Calculated properties

crystal  space group  case  method  remark  result
ScHo₃O₆  R-3  -  HSE06 hybrid DFT  without spin-orbit coupling  Nv*K* (electrons, HSE06) 1; effective mass m* of electrons along the axis of smallest mass from the HSE06 hybrid functional 0.45 m_0; HSE06 electron effective mass along the heaviest direction 0.51 m_0; smallest HSE06-calculated vertical energy difference between the electron band and the next band near the CB edge 0.46 eV; assured electron complexity factor (HSE06) 1; assured DOS mass md* for electrons from HSE06 0.48 m_0
CaTlCl₃  Cmcm  -  r²SCAN+U, scaled to measurement  -  Eem(Mn²⁺) from r²SCAN+U 2.08 eV
telluropalladinite (Pd₉Te₄)  -  -  r2SCAN meta-GGA  -  modulus of rigidity (G) 29 GPa; Young's modulus (Y) 80 GPa
Ga₅PdY  P4/mmm  -  r2SCAN meta-GGA  -  net magnetization 0.00 μB/atom
TiSc  Pbcm  -  r2SCAN meta-GGA  -  modulus of rigidity (G) 42 GPa; Young's modulus (Y) 104 GPa
Ti₃AlN₄  Pm-3m  -  r2SCAN meta-GGA  -  B0 287 GPa
Nb5W3  R-3m  (10-11) surface  r2SCAN meta-GGA  -  E_vac − EF 3.51 eV
NiGdSb₂ (101)  P4/nmm  -  r2SCAN meta-GGA  -  E_vac − EF 4.49 eV
In₅Co₂Zr₄ (100)  P2/m  spin-paired calculation  DFT (PBEsol)  -  E_vac − EF 4.46 eV
NbLi₇O₆  R3  -  HSE06 hybrid DFT  -  calculated electronic band gap 5.47 eV
Os₃Ta (221)  Pm-3m  -  r2SCAN meta-GGA  -  surface energy per unit area 3.07 J/m^2
Ir₂LaB₂  Fddd  -  r²SCAN+rVV10  -  atomic volume 15.2 Å³/atom
PdCuBiS₃  P2₁2₁2₁  -  r²SCAN+rVV10  -  calculated electronic band gap 0.66 eV
ZrCaGe₂O₇  C2  -  HSE06 hybrid DFT  -  calculated direct gap Eg^dir 6.05 eV; calculated band gap in the presence of spin-orbit coupling 6.05 eV; mass density 4.36 g cm⁻³; formation energy with respect to competing phases -16 meV atom⁻¹
MnCa₂F₆  P4₂/mnm  -  r²SCAN+U  -  atomic volume 14.9 Å³/atom
Mg₆LaGe₂  P4/mmm  -  r2SCAN meta-GGA  -  modulus of rigidity (G) 36 GPa; Young's modulus (Y) 87 GPa
RhCoCa₃O₆  C2/c  -  r²SCAN+U  -  mass density 4.81 g cm⁻³; formation energy with respect to competing phases 20 meV atom⁻¹
Pt₇MnGe₂  I4/mmm  -  r2SCAN meta-GGA  -  largest atomic magnetic moment 4.18 μB; μ0M 0.00 T; absolute DOS spin polarization at EF 0.00 %; E(lowest non-FM order) − E(FM) -10 meV per magnetic atom
Fe2CrGe  Fm-3m  (211) surface  r2SCAN meta-GGA  -  surface energy per unit area 1.88 J/m^2
PdNb₂Te₆  P-31m  -  r²SCAN+rVV10  -  calculated band gap of the free-standing monolayer 0.00 eV
Ta₂TiC₂  C2/c  -  DFT (PBEsol)  -  net magnetization 0.00 μB/atom
Ga₃In₂₈SbO₄₈  P-1  -  r2SCAN meta-GGA  -  B0 169 GPa
MnCdI₄ (100)  C2/m  -  the study of adsorption in HSE06+D4 (starting from r²SCAN's structures)  -  CO adsorption energy (HSE06+D4) -0.09 eV
CaCu16Cd7Sn8S32  I-42m  -  r²SCANh  -  atomic volume 21.3 Å³/atom